Calculated properties

Crystal & Symmetry & Case & Theory & Remark & Result \\
\hline
baddeleyite-type hafnium dioxide & - & complex formed by a H interstitial defect and Mg at the Hf position, charge 0, spin 1/2, about C1 symmetry, nucleus: O with 1 H at 1.69 Å, 2 Hf at 2.06 to 2.10 Å and 1 Mg at 2.11 Å, 2.7 Å from the atom with the most spin & r²SCAN on HSE06 geometries & this charge is never the stable one; in a test radical the isotropic part was over 25% off the all-electron value & ¹⁷O Fermi contact term -9.87 MHz; uniaxial hyperfine constant b of the oxygen-17 nucleus (A∥ = a + 2b) -7.10 MHz \\
alpha-quartz SiO2 & P3221 & As on Si's site next to P on Si's site, charge -1, spin 1/2, about C1 symmetry, nucleus: O with 1 P at 1.45 Å, 2.76 Å from the atom with the most spin & r²SCAN on HSE06 geometries & this charge is never the stable one; in a test radical the isotropic part was over 25% off the all-electron value & ¹⁷O Fermi contact term -56.5 MHz; uniaxial hyperfine constant b of the oxygen-17 nucleus (A∥ = a + 2b) -3.27 MHz \\
theta-aluminium oxide & - & N at the O position, charge +2, spin 1/2, on the O site with 3 Al at a mean 1.83 Å, about C1 symmetry, nucleus: O with 4 Al at 1.81 to 2.10 Å, 3.01 Å from the atom with the most spin & DD-PBE0 on HSE06 geometries & - & ¹⁷O Fermi contact term -3.56 MHz; uniaxial hyperfine constant b of the oxygen-17 nucleus (A∥ = a + 2b) -2.08 MHz; oxygen-17 quadrupole coupling constant (QCC) -1.12 MHz; N↑ − N↓ in the atom's Voronoi cell 0.011 electrons \\
IGZO & P2/m, No. 10 & complex formed by N at the O position and Ga on the Zn site, Ga and Zn ordered in rows, charge +1, spin 1/2, on the O site with 2 Ga and 2 Zn at a mean 2.03 Å, about Cs symmetry, nucleus: O with 2 Ga at 1.91 Å and 1 Zn at 2.02 Å, 2.88 Å from the atom with the most spin & r²SCAN on HSE06 geometries & in a test radical the isotropic part was over 25% off the all-electron value & ¹⁷O Fermi contact term -10.7 MHz; uniaxial hyperfine constant b of the oxygen-17 nucleus (A∥ = a + 2b) -3.99 MHz \\
bixbyite indium sesquioxide & - & missing In atom, charge -2, spin 1/2, on the In site with 6 O at a mean 2.19 Å, about C1 symmetry, nucleus: O with 3 In at 2.09 to 2.15 Å, 3.04 Å from the atom with the most spin & HSE & this charge is never the stable one & ¹⁷O Fermi contact term -9.96 MHz; uniaxial hyperfine constant b of the oxygen-17 nucleus (A∥ = a + 2b) -7.38 MHz; oxygen-17 quadrupole coupling constant (QCC) 2.92 MHz; quadrupole asymmetry parameter 0.49; N↑ − N↓ in the atom's Voronoi cell 0.042 electrons; atomic s spin population ρ$_s$ (PAW sphere) 0.002 electrons \\
HfZrO4 & Pc & Si on Hf's site, polar orthorhombic phase, Hf and Zr in alternate (001) planes, charge -1, spin 1/2, about C1 symmetry, nucleus: O with 1 Si at 1.70 Å, 1 Hf at 2.11 Å and 1 Zr at 2.26 Å, 1.7 Å from the atom with the most spin & HSE & - & ¹⁷O Fermi contact term -52.3 MHz; uniaxial hyperfine constant b of the oxygen-17 nucleus (A∥ = a + 2b) -7.70 MHz; oxygen-17 quadrupole coupling constant (QCC) 3.20 MHz; quadrupole asymmetry parameter 0.88; N↑ − N↓ in the atom's Voronoi cell 0.049 electrons; atomic s spin population ρ$_s$ (PAW sphere) 0.006 electrons \\
wurtzite zinc(II) oxide & - & As at the Zn position, charge +2, spin 1/2, about C3v symmetry, nucleus: O with 4 Zn at 1.96 to 2.03 Å, 3.1 Å from the atom with the most spin & r²SCAN on HSE06 geometries & this charge is never the stable one; in a test radical the isotropic part was over 25% off the all-electron value & ¹⁷O Fermi contact term -12.2 MHz; uniaxial hyperfine constant b of the oxygen-17 nucleus (A∥ = a + 2b) -2.32 MHz \\